monoclinic Si3C2Ge in P21, monoclinic, neutral Li interstitial defect (Li_i), 24-atom host supercell, chemical potentials taken from the elemental phases | r²SCAN | formation energy 1.52 eV
monoclinic Ag5CuSn2 in P21/m, monoclinic, Bi replacing Sn (Bi_Sn) (next to 11 Ag and 1 Cu), Bi doping level: 12.5% | PBEsol (remark: doubtful) | density of states within about 0.4 eV of the Fermi energy 0.277 states/eV per atom
InGaAlP3 in P3m1, Ge substituting for In, 1 in 4 | r2SCAN+D3(BJ) (remark: doubtful: it includes the strain energy of another functional's geometry) | substitution energy 1.45 eV
(11-20) rhombohedral GaAlP2 surface in R3m, rhombohedral, 5.8 Å thin film | HSE06@PBE | E_vac − E_CBM 4.82 eV
trigonal ScInN2 in P3m1, trigonal | PBE0 | calculated width of the largest electronic gap close to EF 3.063 eV | calculated energy gap between occupied and unoccupied states 3.063 eV
monoclinic WMo3S6Te2 in Pm, monoclinic | SevenNet-l3i5+D3(BJ) (machine-learned potential) | bulk modulus 63 GPa
trigonal In2GaSb3 in P3m1, trigonal, neutral Cu interstitial defect (Cu_i), 24-atom host supercell, chemical potentials taken from the elemental phases | PBEsol | formation energy 1.22 eV
(010) monoclinic Si2CGe surface in Cm, monoclinic, 8.5 Å thin film | RPBE (remark: doubtful: the gap is so narrow that the bands may be crossed or inverted) | calculated Eg (direct) 0.298 eV
tetragonal Mg2SiO4 in I41/amd, tetragonal, Al replacing Si (Al_Si), 1 in every 4 substituted | PBEsol | unit-cell parameter a 5.740 Å | unit cell dimension c 8.155 Å | average nearest-neighbor distance at the 4-coordinate dopant site 1.793 Å | ΔV_atom/V_atom 1.986 %
TiPtCuAl3 in Amm2, (010) surface, 5.5 Å film | PBEsol | density of states within about 0.2 eV of the Fermi energy 0.621 states/eV per atom
Fe3CoPdNi in Amm2, (010) surface, 5.3 Å film | r2SCAN+rVV10 | WF 4.69 eV
(100) monoclinic Mo2CoS4 surface in C2/m, monoclinic, 16.9 Å thin film | PBEsol (remark: doubtful: it includes the strain energy of another functional's geometry) | surface energy γ 2.61 J/m^2
NbMo2CN2 in P3m1, neutral N interstitial, 24-atom cell | r²SCAN | density of states within about 0.4 eV of the Fermi energy 0.289 states/eV per atom
SrHF in F-43m | PET-MAD-S 1.6 (machine-learned potential) | maximum phonon frequency at Γ (simulation cell) 958.8 cm⁻¹ | enthalpy of mixing ΔH_mix from the Fm-3m end members SrF2 and SrH2 1.812 meV per atom
(0001) hcp Zn surface, 10.2 Å thin film | PBE | mean nearest-neighbour distance 2.626 Å | distance between the top and bottom atomic planes of the slab 7.467 Å | min. internuclear distance 2.626 Å
Pb2SeTe in P-1, neutral Pb vacancy (next to 2 Se and 4 Te), 24-atom cell, from the pure elements | optB88-vdW (remark: doubtful: it includes the strain energy of another functional's geometry) | formation energy 1.73 eV
hexagonal CdZn2Te3 in P63mc, hexagonal, Al replacing Zn (Al_Zn) (site 1 of 2), 1 in every 12 substituted | PBEsol (remark: doubtful) | substitution energy 0.91 eV
H4NF phase I | PBEsol0 | calculated width of the largest electronic gap close to EF 8.861 eV | calculated energy gap between occupied and unoccupied states 8.861 eV
TaNb3S8, 2D slab | PBEsol (remark: doubtful: the cell and its end members may not have kept one structure) | alloy formation energy referenced to the corresponding TaS2 and NbS2 sheets -2.330 meV per atom
monoclinic BiSb5Te9 in Cm, monoclinic, 2D slab, 1 layer thick | PBE+D3(BJ) | E_vac − E_CBM 4.20 eV
trigonal ScIn3Al2N6 in P3m1, trigonal, neutral In vacancy defect (Vac_In) (site 2 of 3), 36-atom host supercell, chemical potentials taken from the elemental phases | PBEsol | formation energy 6.22 eV
HfMoN2 in P-6m2, (11-20) surface, 8.8 Å film | r²SCAN | WF 4.12 eV
monoclinic Al2B3As4P in Cm, monoclinic | HSE06@PBE | calculated band gap 1.04 eV
rhombohedral NbMoAl10 in R-3, rhombohedral, Zn replacing Al (Zn_Al) (next to 9 Al and 3 Nb), Zn doping level: 10% | rev-vdW-DF2 | density of states within about 0.4 eV of the Fermi energy 0.402 states/eV per atom